DFT results

When an In atom (bonded to 5 O; to 6 O without the defect; 2.60 Å from the defect) at an O vacancy (charge +2; the missing O was bonded to 3 In and 1 Ga; nearest metals Ga at 2.2 Å, In at 2.2 Å, In at 2.3 Å, In at 2.6 Å and Ga at 3.4 Å) in InGaZnO4 (amorphous) is calculated with r2SCAN (remark: not checked against measurements; a learned potential made the glass; without the cell's charged background, about 0.2 eV higher per unit of positive charge; with the core hole its sign may differ), the initial-state ΔBE(In 1s) vs. the In mean in the defect-free film is 0.52 eV and the change in the atom's initial-state In 1s binding energy on introducing the defect is 0.49 eV.
When trimethoxy(propyl)silane adsorbed on methylated amorphous SiO2 with 2.8 Si-CH3/nm² and 1.4 OH/nm² (model of SiOCH) (slab cell with a surface area of 1.45 nm²) is calculated with transition-state theory on r2SCAN+rVV10 (remark: not checked against measurements; one patch of a glass that a learned potential made; the slab may have a lower form), the Arrhenius desorption activation energy of the intact molecule at 250 °C is 0.89 eV, the log10(ν_des / s⁻¹) for desorption of the intact molecule at 250 °C is 19.6, the log10 of the rate constant for non-dissociative desorption in s⁻¹ at 150 °C is 9.0, the log10 of the rate constant for non-dissociative desorption in s⁻¹ at 250 °C is 11.0 and the log10 of the rate constant for non-dissociative desorption in s⁻¹ at 350 °C is 12.4.